CrCu7 (Fm-3m), Mn substituting for Cr, 1 in 4 by SevenNet-0 (machine-learned potential) => substitutional energy -0.26 eV
LuBiO3 (Cc, no. 9), Ge_Bi (3-fold site), site fraction 1/8 by r²SCAN (remark: doubtful: it includes the strain energy of another functional's geometry) => substitutional energy 0.85 eV
A15 Ti3Ir (Pm-3n), Mo substituting for Ir, 1 in 8 by HSE06 => substitutional energy 3.19 eV
Lu2FeS4 (Fd-3m, no. 227), Br_S, site fraction 1/16 by vdW-DF-C09 (remark: doubtful: it includes the strain energy of another functional's geometry) => substitutional energy 0.14 eV
V6IrGa (Pm-3, no. 200), Ge_Ga, site fraction 1/4 by PBEsol => substitutional energy -0.47 eV
CrPd6Zn (Pmmm), Pt substituting for Pd (next to 2 Cr, 8 Pd and 2 Zn), 1 in 24 by HSE06 (remark: doubtful) => substitutional energy -0.11 eV
δ′-Ti2N (I41/amd), Al substituting for Ti, 1 in 20 by SevenNet-0 (machine-learned potential) => substitutional energy 1.36 eV
BaPt2P3 (P21/c, no. 14), Ir_Pt (site 1 of 3), site fraction 1/8 by HSE06 (remark: doubtful: it includes the strain energy of another functional's geometry) => substitutional energy 0.85 eV
Co8Si (I4/mmm, no. 139), Fe_Co (next to 11 Co and 1 Si), site fraction 1/24 by r²SCAN => substitutional energy -0.03 eV
ordered AlAs0.6Sb0.4 (Cm, no. 8), Sn_Sb (site 1 of 2), site fraction 1/6 by vdW-DF-C09 (remark: doubtful: it includes the strain energy of another functional's geometry) => substitutional energy 1.17 eV
LiScTi2O6 (Pmc21, no. 26), Mg_Li, site fraction 1/4 by r2SCAN+rVV10 (remark: doubtful: it includes the strain energy of another functional's geometry) => substitutional energy 0.27 eV
Yb3Si5 (P31m, no. 157), Ga_Si (3-fold site), site fraction 1/15 by r²SCAN (remark: doubtful) => substitutional energy 0.28 eV